DFT results

When hole transport in In7 Pt3 (Im-3m) is calculated with r²SCAN+SOC (remark: The undoped crystal's own electrons and holes change the coefficient by 10 μV/K or more up to 10²¹ per cm³ at 300 K, up to 10²¹ at 600 K and up to 10²¹ at 900 K, and the second set's often at heavier doping and lower temperature too. Those values, of which some even have their sign reversed, hang on the overlap, and on giving electrons and holes the same relaxation time. HSE06 gives these bands no gap), the Seebeck coefficient at 900 K (doping 1e+18 per cm³) is -2 μV/K, the Seebeck coefficient at 900 K (doping 1e+19 per cm³) is -2 μV/K, the Seebeck coefficient at 900 K (doping 1e+20 per cm³) is -2 μV/K and the Seebeck coefficient at 900 K (doping 1e+21 per cm³) is -6 μV/K.
When IO$_2$F (iodine dioxide fluoride) (P2$_1$2$_1$2$_1$) is calculated with r²SCAN+rVV10, the energy above hull is 0.0 meV/atom, the cohesive energy is 2.76 eV/atom, the density is 5.21 g/cm³ and the formation energy with spin-orbit coupling is -0.730 eV/atom.
When conduction-band electrons in Cl3 Cu1 Rb2 (Pnma) is calculated with HSE06+SOC, the Seebeck coefficient at 600 K (doping 1e+18 per cm³) is -473 μV/K, the Seebeck coefficient at 600 K (doping 1e+19 per cm³) is -279 μV/K and the Seebeck coefficient at 600 K (doping 1e+20 per cm³) is -115 μV/K.
We ran r²SCAN+rVV10 on Br9 Cs3 Tb2 (R-3c) and found that its vibrational free energy (50 K) is 13 meV/atom, its vibrational free energy (100 K) is 3 meV/atom, its vibrational free energy (200 K) is -33 meV/atom, its vibrational free energy (298 K) is -82 meV/atom, its vibrational free energy (600 K) is -274 meV/atom and its vibrational free energy (1000 K) is -589 meV/atom.
When Ag1 Ca1 Sb1 (Pnma) (at 300 K) is calculated with r²SCAN, the frequency below which heat is carried in 100 nm grains (50%) is 38 cm-1 and the frequency below which heat is carried in 100 nm grains (90%) is 169 cm-1.
We ran r²SCAN and r²SCAN+rVV10 on Mg4 Se5 Zn1 (R3m) and found that its electronic permittivity is 4.64, its ionic permittivity is 2.58, its refractive index is 2.15, its birefringence is 0.032, its reflectance below the gap is 0.134 and its electronic polarisability is 33.1 Å³ per formula unit.
We ran r²SCAN on Cl1 O4 Sr2 V1 (Pbcm) and found that its strongest infrared line is 815 cm-1, its strongest infrared line's intensity is 989 km/mol, its total infrared intensity is 4171 km/mol and its highest polar longitudinal frequency is 916 cm-1.
We ran r²SCAN+SOC on holes in ThAl4C4 (I4/m) (remark: The undoped crystal's own electrons and holes change the coefficient by 10 μV/K or more up to 10¹⁹ per cm³ at 300 K, up to 10²⁰ at 600 K and up to 10²⁰ at 900 K, and the second set's often at heavier doping and lower temperature too. Those values, of which some even have their sign reversed, hang on the gap, and on giving electrons and holes the same relaxation time. r2SCAN usually makes a gap too narrow. HSE06 gives these bands a gap of 0.35 eV) and found that its Seebeck coefficient at 600 K (doping 1e+18 per cm³) is -86 μV/K, its Seebeck coefficient at 600 K (doping 1e+19 per cm³) is -49 μV/K, its Seebeck coefficient at 600 K (doping 1e+20 per cm³) is 184 μV/K and its Seebeck coefficient at 600 K (doping 1e+21 per cm³) is 122 μV/K.
When NbO$_2$ (niobium(IV) oxide) (I4$_1$/a) is calculated with r²SCAN, the static permittivity is 28.0. Measurements on NbO2 (low-temperature phase (distorted rutile), I41/a) find a static permittivity of 28 (in the basal plane, 298 K, IR reflectance oscillator fit).
When Ta2Pd3S8 (Pbam) is calculated with r²SCAN, the rms displacement along one axis at 0 K (Pd) is 0.036 Å, the rms displacement along one axis at 0 K (Ta) is 0.030 Å and the rms displacement along one axis at 0 K (S) is 0.048 Å.
We ran r²SCAN+rVV10 on LaZnSbS (R-3m) and found that its rms displacement at 298 K (S, c) is 0.103 Å and its rms displacement at 298 K (S, perpendicular to c) is 0.099 Å.
We ran r²SCAN and r²SCAN+rVV10 on C$_3$HO$_6$Tb (Pnma) (remark: has imaginary modes) and found that its static permittivity is 6.5.
We ran r²SCAN on Ge1 Na1 O4 Tm1 (Pnma) and found that its mean on site force constant (Na) is 64 N/m, its mean on site force constant (Tm) is 253 N/m, its mean on site force constant (Ge) is 596 N/m and its mean on site force constant (O) is 235 N/m.
We ran r²SCAN on VSe (vanadium(II) selenide) (P6$_3$/mmc) and found that its mean on site force constant (V) is 117 N/m and its mean on site force constant (Se) is 141 N/m.
When Ca4 P4 Si1 (P4$_2$/nmc) (at 300 K) is calculated with r²SCAN, the lattice thermal conductivity is 4.8 W/(m K), the isotopically pure lattice thermal conductivity is 4.8 W/(m K), the lattice thermal conductivity in 100 nm grains is 3.0 W/(m K), the lattice thermal diffusivity is 3.0 mm²/s, the isochoric heat capacity is 1.61 MJ/(m³ K) and the heat capacity weighted anharmonic linewidth percent of frequency is 1.5.
We ran r²SCAN+U on Cr1 Cs1 O7 V2 (P2/c) (at 300 K) and found that its lattice thermal conductivity within one 100 nm grain (a) is 1.0 W/(m K), its lattice thermal conductivity within one 100 nm grain (b) is 3.3 W/(m K) and its lattice thermal conductivity within one 100 nm grain (c) is 4.4 W/(m K).